Relaxed structures from a DFT study of Ir on Ta's site at the 1/2⟨111⟩ screw dislocation in Ta (Im-3m)

They can include metastable forms and reference structures, such as a clean host or a free molecule. Learned potentials proposed many of the starting structures, and made any amorphous part.

The defect in the dipole's cell (IrTa404), relaxed in PBEsol with the first 222 atoms held:
405
Lattice="20.1175 -20.9409 1.3583 20.1175 20.9409 -1.3583 0 0 8.5265" pbc="T T T"
Ta 20.804 17.443 -1.094
Ta 27.516 10.471 -0.531
Ta 15.443 8.143 -0.408
Ta 23.479 8.151 -0.363
Ta 15.443 12.799 -0.393
Ta 23.48 12.792 -0.355
Ta 19.458 5.823 -0.274
Ta 19.456 10.471 -0.34
Ta 23.482 3.508 -0.218
Ta 19.46 15.12 -0.248
Ta 19.476 1.164 -0.065
Ta 19.476 19.778 -0.01
Ta 10.098 3.543 0.249
Ta 4.705 -1.177 0.336
Ta 30.21 1.193 0.26
Ta 30.211 5.833 0.265
Ta 36.921 -1.159 0.41
Ta 11.452 -3.509 0.509
Ta 14.115 5.815 0.529
Ta 26.17 8.152 0.489
Ta 14.104 10.471 0.475
Ta 26.17 12.791 0.496
Ta 26.166 3.521 0.641
Ta 18.118 8.146 0.607
Ta 22.138 10.472 0.596
Ta 18.118 12.797 0.62
Ta 8.746 1.156 0.714
Ta 32.955 1.214 0.72
Ta 22.137 5.828 0.661
Ta 22.138 15.115 0.682
Ta 31.557 -5.825 0.795
Ta 18.129 3.491 0.756
Ta 18.13 17.451 0.797
Ta 7.401 -5.836 0.891
Ta 14.124 1.143 0.868
Ta 22.152 1.173 0.875
Ta 3.366 -3.504 1.169
Ta 35.57 -3.484 1.158
Ta 7.351 -1.213 1.179
Ta 31.56 -1.156 1.185
Ta 28.863 8.154 1.301
Ta 28.854 3.51 1.389
Ta 12.771 8.145 1.365
Ta 12.771 12.797 1.38
Ta 12.771 3.489 1.484
Ta 24.823 5.833 1.543
Ta 16.779 10.472 1.513
Ta 24.824 10.471 1.48
Ta 10.095 -5.832 1.634
Ta 30.208 -3.543 1.65
Ta 10.096 -1.192 1.639
Ta 16.785 5.818 1.579
Ta 20.797 8.15 1.568
Ta 20.796 12.794 1.581
Ta 16.786 15.125 1.607
Ta 24.825 15.109 1.56
Ta 20.803 3.499 1.711
Ta 20.804 17.443 1.748
Ta 16.803 1.158 1.829
Ta 24.821 1.179 1.782
Ta 34.231 -5.815 1.916
Ta 6.049 -3.521 2.023
Ta 31.567 3.509 1.977
Ta 12.84 -1.213 2.105
Ta 28.862 -1.151 2.151
Ta 11.442 5.825 2.249
Ta 2.035 -1.172 2.281
Ta 34.24 -1.143 2.297
Ta 27.516 10.471 2.311
Ta 27.517 5.838 2.362
Ta 15.443 8.143 2.435
Ta 15.443 12.799 2.449
Ta 23.479 8.151 2.48
Ta 19.456 10.471 2.502
Ta 23.48 12.792 2.488
Ta 11.444 1.152 2.59
Ta 27.466 1.213 2.636
Ta 15.453 3.483 2.594
Ta 23.482 3.508 2.624
Ta 19.458 5.823 2.568
Ta 19.46 15.12 2.594
Ta 8.746 -8.153 2.663
Ta 8.739 -3.509 2.764
Ta 19.476 1.164 2.777
Ta 19.476 19.778 2.833
Ta 32.885 -3.49 2.888
Ta 30.21 1.193 3.102
Ta 10.098 3.543 3.091
Ta 30.211 5.833 3.107
Ta 4.705 -1.177 3.178
Ta 36.921 -1.159 3.252
Ta 26.17 8.152 3.331
Ta 14.104 10.471 3.317
Ta 26.17 12.791 3.339
Ta 11.452 -3.509 3.352
Ta 14.115 5.815 3.371
Ta 18.118 8.146 3.449
Ta 22.138 10.472 3.438
Ta 26.166 3.521 3.483
Ta 22.137 5.828 3.503
Ta 18.118 12.796 3.462
Ta 22.138 15.115 3.524
Ta 31.557 -5.825 3.637
Ta 8.746 1.156 3.556
Ta 32.955 1.214 3.562
Ta 18.129 3.491 3.598
Ta 18.13 17.451 3.639
Ta 7.401 -5.836 3.733
Ta 14.124 1.143 3.71
Ta 22.152 1.173 3.717
Ta 3.366 -3.504 4.011
Ta 35.569 -3.484 4
Ta 7.351 -1.213 4.021
Ta 31.56 -1.156 4.027
Ta 28.863 8.154 4.143
Ta 28.854 3.51 4.232
Ta 12.771 8.145 4.207
Ta 12.771 12.797 4.222
Ta 12.771 3.489 4.326
Ta 24.824 10.471 4.322
Ta 16.785 5.818 4.422
Ta 24.823 5.833 4.386
Ta 20.797 8.15 4.41
Ta 16.779 10.472 4.355
Ta 20.796 12.794 4.423
Ta 16.786 15.125 4.449
Ta 24.825 15.109 4.402
Ta 10.095 -5.832 4.476
Ta 30.208 -3.543 4.492
Ta 10.096 -1.192 4.481
Ta 24.821 1.179 4.624
Ta 20.803 3.499 4.553
Ta 20.804 17.443 4.59
Ta 16.803 1.158 4.671
Ta 34.231 -5.815 4.759
Ta 31.567 3.509 4.819
Ta 6.049 -3.521 4.865
Ta 12.84 -1.213 4.947
Ta 28.862 -1.152 4.993
Ta 2.035 -1.172 5.123
Ta 34.24 -1.143 5.139
Ta 11.441 5.825 5.091
Ta 27.517 5.837 5.204
Ta 27.516 10.471 5.153
Ta 15.443 8.143 5.277
Ta 23.479 8.151 5.322
Ta 19.456 10.471 5.344
Ta 15.443 12.799 5.292
Ta 23.48 12.792 5.33
Ta 11.444 1.152 5.432
Ta 15.453 3.483 5.436
Ta 19.458 5.823 5.41
Ta 19.46 15.12 5.436
Ta 8.746 -8.153 5.505
Ta 27.466 1.213 5.478
Ta 23.482 3.508 5.466
Ta 8.739 -3.509 5.606
Ta 19.476 1.164 5.619
Ta 32.885 -3.489 5.73
Ta 19.476 19.778 5.675
Ta 30.21 1.193 5.944
Ta 10.098 3.543 5.934
Ta 30.211 5.833 5.949
Ta 4.705 -1.177 6.02
Ta 36.921 -1.159 6.094
Ta 11.452 -3.509 6.194
Ta 14.115 5.815 6.213
Ta 26.17 8.152 6.173
Ta 14.104 10.471 6.159
Ta 26.17 12.791 6.181
Ta 26.166 3.521 6.325
Ta 22.137 5.828 6.345
Ta 18.118 8.146 6.291
Ta 22.138 10.472 6.28
Ta 18.118 12.796 6.304
Ta 8.746 1.156 6.398
Ta 32.955 1.214 6.405
Ta 18.129 3.491 6.441
Ta 22.138 15.115 6.365
Ta 31.557 -5.825 6.479
Ta 18.13 17.451 6.481
Ta 7.401 -5.836 6.575
Ta 14.124 1.143 6.553
Ta 22.152 1.173 6.559
Ta 35.569 -3.484 6.842
Ta 3.366 -3.504 6.854
Ta 7.351 -1.213 6.863
Ta 31.56 -1.156 6.869
Ta 12.771 8.145 7.049
Ta 28.863 8.154 6.985
Ta 28.854 3.51 7.073
Ta 12.771 12.797 7.063
Ta 12.771 3.489 7.168
Ta 24.823 5.833 7.227
Ta 16.779 10.472 7.197
Ta 24.824 10.471 7.163
Ta 24.825 15.109 7.244
Ta 10.095 -5.832 7.318
Ta 30.208 -3.543 7.334
Ta 10.096 -1.192 7.323
Ta 16.785 5.818 7.263
Ta 20.797 8.15 7.252
Ta 20.796 12.794 7.264
Ta 16.786 15.125 7.291
Ta 20.803 3.499 7.395
Ta 16.803 1.158 7.513
Ta 24.821 1.179 7.466
Ta 34.231 -5.815 7.6
Ta 6.049 -3.521 7.707
Ta 31.567 3.509 7.661
Ta 12.839 -1.213 7.789
Ta 28.862 -1.152 7.835
Ta 11.442 5.825 7.933
Ta 2.035 -1.172 7.965
Ta 34.24 -1.143 7.981
Ta 27.517 5.838 8.046
Ta 8.746 -8.153 8.347
Ta 11.444 1.152 8.274
Ta 27.466 1.213 8.32
Ta 15.453 3.483 8.277
Ta 8.739 -3.509 8.448
Ta 32.885 -3.489 8.572
Ta 11.429 10.471 -0.602
Ta 34.258 3.522 -0.125
Ta 6.072 5.819 -0.014
Ta 15.486 -1.181 0.116
Ta 10.093 8.146 0.262
Ta 27.535 -3.49 0.415
Ta 27.529 -8.146 0.531
Ta 11.443 -8.153 0.599
Ta 4.734 3.49 0.745
Ta 18.155 -1.173 1.024
Ta 26.181 -1.144 1.031
Ta 32.908 5.839 1.008
Ta 22.175 -3.495 1.146
Ta 8.747 5.827 1.104
Ta 18.166 -15.114 1.21
Ta 18.168 -5.827 1.23
Ta 22.18 -12.782 1.284
Ta 18.183 -10.471 1.307
Ta 22.181 -8.159 1.296
Ta 14.142 -3.522 1.258
Ta 14.139 -12.788 1.405
Ta 26.203 -10.47 1.413
Ta 14.139 -8.152 1.413
Ta 26.188 -5.819 1.373
Ta 3.384 1.162 1.49
Ta 10.096 -10.47 1.63
Ta 30.211 -8.145 1.635
Ta 35.603 1.18 1.562
Ta 20.83 -19.773 1.909
Ta 7.42 3.492 1.854
Ta 20.83 -1.167 1.965
Ta 16.823 -17.434 2.084
Ta 20.846 -15.105 2.15
Ta 16.825 -3.509 2.114
Ta 31.562 8.155 2.079
Ta 20.847 -5.835 2.175
Ta 24.851 -3.488 2.15
Ta 11.428 10.471 2.24
Ta 16.836 -12.782 2.255
Ta 24.851 -12.791 2.294
Ta 20.849 -10.47 2.265
Ta 16.837 -8.159 2.263
Ta 24.851 -8.15 2.308
Ta 12.796 -10.47 2.432
Ta 12.792 -5.838 2.38
Ta 6.064 1.145 2.444
Ta 28.874 -10.471 2.496
Ta 28.862 -5.826 2.493
Ta 38.273 1.175 2.46
Ta 34.259 3.525 2.718
Ta 6.071 5.82 2.826
Ta 23.502 -1.159 2.913
Ta 19.502 -17.433 2.993
Ta 19.503 -3.507 3.029
Ta 15.486 -1.181 2.959
Ta 23.513 -15.11 3.143
Ta 10.092 8.146 3.104
Ta 15.488 -15.103 3.18
Ta 19.506 -12.797 3.151
Ta 23.53 -10.47 3.217
Ta 19.506 -8.145 3.162
Ta 15.489 -5.838 3.196
Ta 23.514 -5.83 3.169
Ta 15.497 -10.47 3.268
Ta 27.533 -3.49 3.258
Ta 27.528 -12.793 3.36
Ta 11.445 -8.154 3.442
Ta 27.528 -8.148 3.375
Ta 4.734 3.491 3.588
Ta 32.909 5.839 3.85
Ta 22.174 -17.442 3.946
Ta 18.156 -1.175 3.866
Ta 26.181 -1.144 3.873
Ta 8.746 5.828 3.946
Ta 22.176 -3.498 3.987
Ta 18.175 -15.101 4.059
Ta 22.171 -12.763 4.131
Ta 22.171 -8.178 4.143
Ta 18.176 -5.841 4.079
Ta 14.143 -3.523 4.1
Ta 14.142 -12.787 4.246
Ta 18.206 -10.47 4.156
Ta 26.187 -5.819 4.212
Ta 26.188 -10.471 4.263
Ta 14.142 -8.154 4.254
Ta 3.384 1.163 4.332
Ta 35.602 1.18 4.405
Ta 10.096 -10.47 4.471
Ta 30.208 -8.146 4.477
Ta 7.419 3.493 4.695
Ta 20.83 -19.772 4.751
Ta 20.83 -1.169 4.807
Ta 16.826 -17.431 4.927
Ta 31.563 8.154 4.921
Ta 20.847 -15.098 4.99
Ta 20.848 -5.842 5.016
Ta 16.828 -3.513 4.956
Ta 24.851 -3.489 4.994
Ta 16.844 -12.78 5.096
Ta 24.847 -12.789 5.134
Ir 20.848 -10.47 5.083
Ta 16.844 -8.161 5.104
Ta 24.846 -8.153 5.148
Ta 11.428 10.471 5.083
Ta 12.793 -5.839 5.221
Ta 12.795 -10.47 5.275
Ta 28.868 -10.47 5.337
Ta 28.86 -5.827 5.334
Ta 6.064 1.146 5.287
Ta 38.272 1.175 5.301
Ta 34.26 3.523 5.559
Ta 6.068 5.82 5.668
Ta 19.503 -17.435 5.835
Ta 15.486 -1.18 5.801
Ta 23.501 -1.161 5.755
Ta 19.504 -3.506 5.871
Ta 10.093 8.147 5.946
Ta 15.487 -15.103 6.022
Ta 23.513 -15.111 5.98
Ta 19.529 -12.76 5.994
Ta 19.529 -8.183 6.006
Ta 15.488 -5.838 6.038
Ta 23.513 -5.83 6.006
Ta 15.496 -10.47 6.104
Ta 23.491 -10.471 6.06
Ta 27.533 -3.491 6.099
Ta 27.528 -12.794 6.202
Ta 27.528 -8.147 6.217
Ta 11.446 -8.153 6.283
Ta 4.736 3.487 6.429
Ta 18.155 -1.175 6.707
Ta 26.181 -1.145 6.716
Ta 32.908 5.838 6.691
Ta 22.174 -17.442 6.788
Ta 22.175 -3.498 6.829
Ta 8.746 5.828 6.788
Ta 18.175 -15.101 6.895
Ta 18.176 -5.841 6.916
Ta 14.143 -3.522 6.941
Ta 22.19 -12.799 6.973
Ta 18.162 -10.472 6.999
Ta 22.191 -8.142 6.985
Ta 14.143 -12.786 7.088
Ta 26.187 -10.47 7.099
Ta 14.142 -8.154 7.096
Ta 26.184 -5.819 7.055
Ta 3.384 1.161 7.174
Ta 35.602 1.18 7.246
Ta 10.097 -10.47 7.314
Ta 30.21 -8.146 7.319
Ta 7.421 3.492 7.538
Ta 20.829 -19.774 7.592
Ta 20.829 -1.167 7.648
Ta 16.826 -17.431 7.77
Ta 20.845 -15.104 7.831
Ta 16.827 -3.513 7.8
Ta 24.852 -3.484 7.835
Ta 31.56 8.154 7.763
Ta 16.837 -12.785 7.936
Ta 20.846 -10.471 7.899
Ta 16.839 -8.157 7.945
Ta 20.846 -5.837 7.857
Ta 24.851 -12.792 7.974
Ta 24.851 -8.15 7.989
Ta 12.791 -10.47 8.118
Ta 12.792 -5.838 8.063
Ta 6.065 1.145 8.129
Ta 38.272 1.173 8.144
Ta 28.87 -10.47 8.181
Ta 28.862 -5.827 8.176
Ta 23.501 -1.159 8.597
Ta 19.503 -17.437 8.675
Ta 19.504 -3.504 8.711
Ta 23.52 -15.124 8.829
Ta 19.516 -12.779 8.842
Ta 15.484 -15.105 8.862
Ta 23.511 -10.471 8.907
Ta 19.516 -8.162 8.854
Ta 15.486 -5.836 8.879
Ta 23.521 -5.817 8.855
Ta 27.53 -12.795 9.043
Ta 15.48 -10.471 8.954
Ta 22.173 -17.445 9.632
